Simulation summary

reaction AlH(CH3)2* → AlH(CH3)* + CH3* on the Al/Ni termination of NiAl(110) precovered by CH3 at 7.5 per nm², cell cross-section 0.94 nm^2 by harmonic transition-state theory on optB88-vdW//rev-vdW-DF2 (remark: the same calculation in rev-vdW-DF2 missed its lab check on clean surfaces' barriers; the barrier may be far too high, as the path may not begin at the reactant's lowest pose; counts from the reactant's rearranged layer; the top may be too high, as its layer is in a higher form than the reactant's) -> log10(sr) at 300 °C, with sr the reactive sticking coefficient without blocking by the layer -4.5
Ta (space group Im-3m), Ga randomly substituted for Ta, defect-to-lattice-site ratio 3.0:100 by DFT (PBEsol) -> DOS at EF 1.2 states/(eV atom)
In2O3(111) (bixbyite, clean surface), surface In atom (bonded to 5 O, and to Cl of the adsorbate; 0.8 Å below the adsorbate-free surface's top heavy atom) beside reacted ZrCl4 (split into Cl3Zr (on In and O) and Cl (on In)), adsorbate coverage of 0.56 per nm² by HSE06 ΔSCF on r²SCAN+rVV10 geometries (remark: its lab check passed, but had no case like this; its calibration, in a metal, may not carry over; other products may be lower) -> In 3d5/2 core-level binding energy (CLBE, from the surface's pre-adsorption vacuum level, aligned to one measured peak) 449.28 eV
Cu on the Ni site at the coincidence interface between NiAl(110) and Ta-terminated TaN(0001) in the WC structure, one solute per 1.51 nm² of interface, lattice-matched at 13:20 surface cells with a 16.1° twist, mismatch strain of 1.5% and -0.6% taken up by TaN by RPBE (remark: the same calculation in r2SCAN missed its lab check; an idealized interface, with no sites tried inside the TaN; the conductor would break within itself first) -> effect of solute on work of separation, per solute atom, Rice-Wang (positive = cohesion-enhancing, negative = embrittling), NiAl-side fracture surface carrying the solute -0.17 eV
non-crystalline In–Ga–Zn oxide with [In]:[Ga]:[Zn] = 1:4:1, O atom (of a hydroxyl; neighbours Ga at 1.93 Å (which has 5 O), In at 2.30 Å (6 O); H at 0.967 Å; 0.97 Å from the defect) at interstitial H (charge +1; as a hydroxyl; nearest metals Ga at 2.4 Å, In at 2.8 Å, Ga at 2.8 Å, Ga at 3.0 Å and In at 3.1 Å), 1 eV broadening, energies calibrated against the measured ZnO peak by r²SCAN with a full core hole (remark: not checked against measurements; a learned potential made the glass) -> X-ray absorption cross-section σ at O K-edge peak 1 of 4 1.64 Mb, O K-edge XAS peak cross-section (peak 2 of 4) 0.77 Mb, O K-edge NEXAFS cross section at the 3rd of 4 maxima 0.73 Mb, O K-edge XAS intensity at the top of peak 4 of 4 (as a cross section) 0.47 Mb
sixth transition state in the aqueous cleavage of the Si-N bond of Si(NH2)2(OH)-NHSiH3 (a cluster model of silicon nitride) by acid hydrolysis with H3O⁺, 6 further explicit waters, etchant at 1 mol/L, associative path; at this point: Si-N breaks by B3LYP-D4/C-PCM -> Si–N distance to the leaving group 2.417 angstrom, unsigned wavenumber of the imaginary mode 182 cm^-1
the reaction Rh(hfac)(CO)* → Rh(hfac)* + CO* on Rh(100), hfac: hexafluoroacetylacetonate by RPBE//rev-vdW-DF2 -> forward activation barrier from the adsorbed reactant 0.47 eV
4H-SiC(000-1), with one H on each top C atom, after adsorbing 24.4 O per nm², reaction H2O(g) → O(surface) + H2(g), 0.98 nm² cell by rev-vdW-DF2//r²SCAN+rVV10 (remark: r2SCAN+rVV10 missed its lab check on metals; a rebuilt layer, which a real surface needn't reach; on the hexagonally stacked one of this polytype's two terraces) -> integral reaction energy at this coverage, averaged from zero coverage -0.61 eV
pristine Co(0001), surface Co atom (bonded to 9 Co, and to 2 C of the adsorbate; 0.2 Å above the adsorbate-free surface's top heavy atom) beside intact adsorbed Mo(C6H6)2, adsorbate coverage of 1.19 per nm² by PBEsol ΔSCF on r²SCAN+rVV10 geometries (remark: its lab check passed, but had no case like this; partly dissociated, with a bond stretched by over 18%; its calibration, in a metal, may not carry over; about the mean of a spin-split line) -> BE(Co 2p3/2) relative to the Fermi edge with single-line experimental calibration 778.18 eV
β-Si3N4 (space group P63/m), Al_Si-Ti_Si complex, charge 0, spin 1/2, about C1 symmetry, nucleus: Ti with 4 N at 1.83 to 1.89 Å, part of the defect, 4.48 Å from the atom with the most spin by PBEsol on HSE06 geometries (remark: transition-metal guests' couplings missed their lab check) -> ⁴⁷Ti isotropic hyperfine coupling constant 0.23 MHz, axial component of the ⁴⁷Ti hyperfine tensor, (A∥ − a_iso)/2 -0.03 MHz
the reaction cyclo[C(CH2C)CHCHCHCH]* → CHCHCHCHCCH2C* on Ir(100) by rev-vdW-DF2 (remark: not checked against measurements) -> reaction energy with each species adsorbed separately 0.38 eV
N_Si defect near the polar-face SiO2/4H-SiC interface, C-coordinated site (CN = 4) in 4H-SiC, d = 0.6 Å from interface 2, (000-1) C face in contact with SiO2 by HSE06 hybrid DFT (remark: one site in one model; one charge is only metastable; includes a wider rearrangement of the stack; this method missed its lab check; includes rebonding) -> ΔQ (-1/-3) 4.3 amu^½ Å
clean (100) surface of TiN, C atom (in C4H12NSi; bonded to 3 H and C; one of 2 alike) of the adsorbed product of the step SiH2(NEt2)2 → SiH2(NEt2)* + NEt2*, adsorbate coverage of 0.86 per nm² by r²SCAN on r²SCAN+rVV10 geometries (remark: the program warned about the relaxation's electronic state; the product may have lower forms; the hole is probably overscreened in this small cell) -> q_Bader(C) with the core hole (hole charge included) -1.14 e, increase in the adsorbate's Bader electron population with the core hole (an overestimate of the charge transfer) 0.57
a-In-Zn-O (cation ratio In:Zn = 1:3), Zn atom (bonded to 4 O; 3.27 Å from the defect) at interstitial H (charge +1; as a hydroxyl; nearest metals Zn at 2.2 Å, Zn at 2.3 Å, Zn at 2.5 Å, Zn at 2.7 Å and Zn at 2.7 Å) by r2SCAN meta-GGA (remark: such values missed their lab check; a learned potential made the glass) -> ⁶⁷Zn quadrupole coupling constant (C_Q) 27.0 MHz, quadrupole asymmetry parameter η 0.64
non-crystalline In–Ga–Zn oxide with [In]:[Ga]:[Zn] = 3:1:1, O atom (neighbours In at 2.08 Å (which has 5 O), In at 2.20 Å (6 O), In at 2.22 Å (5 O), In at 2.34 Å (5 O); 2.47 Å from the defect) at an O vacancy (charge +2; the missing O was bonded to 3 In and 1 Zn; nearest metals In at 2.2 Å, In at 2.4 Å, Zn at 2.7 Å, In at 2.7 Å and Zn at 2.9 Å), 1 eV broadening, energies calibrated against the measured ZnO peak by r²SCAN with half a core hole (remark: such values missed their lab check; a learned potential made the glass) -> O K-edge absorption onset at a cross section of 0.25 Mb 531.10 eV, E_centroid (O K-edge XAS, 528–548 eV) 538.34 eV, energy position of peak 1 of 2 in the O K-edge X-ray absorption near-edge structure 533.1 eV, O K-edge photoabsorption peak location (no. 2 of 2) 540.5 eV
rutile SnO2, Co_Sn, net magnetization 2 μB (q = +1), 1 μB (q = 0) by r2SCAN meta-GGA (remark: the spin is unsure; one charge would lose its carrier to a band; such values missed their lab check) -> effective vibrational energy ħΩ of the charge +1 state along the +1/0 configuration coordinate 34 meV, structural relaxation energy of the q = 0 state from the atomic positions of the q = +1 state 0.54 eV, Huang–Rhys factor in charge state 0, starting from the geometry of charge state +1 11, effective vibrational energy ħΩ of the charge 0 state along the +1/0 configuration coordinate 37 meV, spectral width of the emission at T = 0 K (e⁻ capture, initial q = +1) 0.42 eV
the reaction Pt(CH2CHCH2)2* → Pt(CH2CHCH2)* + CH2CHCH2* on Si-terminated PtSi(011) (axes b < a < c) precovered with 17.7 Pt per nm², 1.58 nm² cell by RPBE//rev-vdW-DF2 (remark: the surface itself rearranges) -> forward activation barrier from the adsorbed reactant 0.11 eV, Ea,app (from the gas-phase reactant) -1.40 eV
non-crystalline In–Ga–Zn oxide with [In]:[Ga]:[Zn] = 1:3:6, Ga atom (bonded to 4 O at 1.78 to 1.95 Å), melt-quench model no. 6, without defects by LAK on r²SCAN geometries (remark: such values missed their lab check; a learned potential made the glass) -> ⁷¹Ga C_Q -29.8 MHz
missing Si atom close to the HfO2/Si(001) heterointerface, distance from interface 1 3.1 Å, within Si, upper (001) face adjoining HfO2 by r2SCAN meta-GGA (remark: one site in one model; includes a wider rearrangement of the stack; the carrier is trapped on other atoms nearby; its rebonding leaves an atom further out short of a bond; the same calculation in HSE06 missed its lab check) -> defect level (+2/+1) above EV of silicon 0.38 eV
polar orthorhombic (Pca21) ZrO2 with Ba on 6.25% of the cation sites and compensating vacancies on 3.12% of the O sites, (001) film at +2% biaxial strain, one quasi-random Zr30Ba2O62 cell, uniform polarization reversal with oxygen crossing the cation planes, through Pbcm by DFT (PBEsol) (remark: not checked against measurements) -> polarization switching barrier 122.5 meV per formula unit, energy of the polarization-reversed state with respect to the starting state, for a fixed dopant arrangement 0.1 meV per formula unit, spontaneous polarisation along c, taken as half the switched charge 64.9 μC/cm2
BN (space group F-43m), vanadium (V, which isn't a vacancy) on B's site, charge 0, spin 1, about Td symmetry, nucleus: B with 4 N at 1.56 to 1.57 Å, 4.42 Å from the atom with the most spin, mean of 12 alike by r²SCAN on HSE06 geometries -> boron-11 quadrupole coupling constant (QCC) 0.02 MHz, atomic spin population (Voronoi partitioning) 0.000 electrons
F_O defect in amorphous InGaZnO4, O site, original bond lengths Zn–O 1.97 Å, Ga–O 2.01 Å, In–O 2.11 and 2.54 Å by r2SCAN meta-GGA (remark: a learned potential made the glass; not checked against measurements; one site in one model) -> Fermi level, counted upwards from the conduction band minimum, at which the ion takes two electrons and parts into a neutral O vacancy and a distant ion (charge +1) 0.72 eV
oxygen vacancy (V_O) in amorphous indium silicon zinc oxide with In:Si:Zn = 3:1:2, site mean by HSE06 + transition-state theory with r²SCAN prefactors (remark: a learned potential made the glass; not checked against measurements) -> log10 of the vacancy hop rate (s⁻¹), lowest-barrier hop, charge state +2, 100 °C 3.3, log10 of the vacancy hop rate (s⁻¹), lowest-barrier hop, charge state +2, 250 °C 6.2, log10 of the vacancy hop rate (s⁻¹), lowest-barrier hop, charge state +2, 400 °C 7.7
Si(100)-(2×1), with one OH and one H on each dimer, and every OH on the same side of the row, O atom (in a molecule with no bond to the surface; bonded to H and C; donating an H bond to O) of intact adsorbed CF3COOH, coverage 0.85 per nm² by PBEsol ΔSCF on r²SCAN+rVV10 geometries (remark: not checked against measurements; the surface is metastable, as it has a lower form; at best metastable, as a reacted form is lower; less sure, as electrons probably drifted into a level that the hole pulls down) -> change in oxygen 1s binding energy from that of oxygen bonded to hydrogen and carbon in CF3COOH vapor -2.78 eV